the reaction CH3C(CH2)CH3* → CH3C(CH2)CH2* + H* on Mo(321); r²SCAN+rVV10//rev-vdW-DF2 (remark: the same calculation in rev-vdW-DF2 missed its lab check); activation energy from the adsorbed reactant: 0.27 eV; transition-state energy relative to the gas-phase reactant: -1.68 eV
loss of one H atom from adsorbed CH2CCHCH to the Ru(10-15) surface, leaving CHCHCCH* and H*; rev-vdW-DF2 (remark: this method missed its lab check); activation energy from the adsorbed reactant: 0.52 eV